{"formula": "Zn6Bi3As", "sg": "R-3m", "xc": "PET-MAD-S 1.6 (machine-learned potential)", "bulk modulus K [GPa]": 49}
{"formula": "B2 LiAu", "case": "under +4.5% shear between [001] and [110]", "xc": "PBE+D3(BJ)", "remark": "doubtful", "average electron speed at the Fermi level [10⁵ m/s]": 8.575}